First-principles data

compound, space group, theory, result
F12 Sn3 Sr1, "P2_1, #4", HSE06 hybrid DFT, calculated band gap 4.88 eV
ilmenite-type ZnGeO3, "R-3, #148", r2SCAN meta-GGA, volume 9.9 Å³/atom